DFT results

compound & symmetry & method & result \\
\hline
Na3CuI4 & No. 166 & DFT-PBE & hole mass (harmonic mean over directions) 1.511 m_e \\
PtPdGeSi & No. 6 & DFT-PBE & energy of formation -0.51 eV/atom \\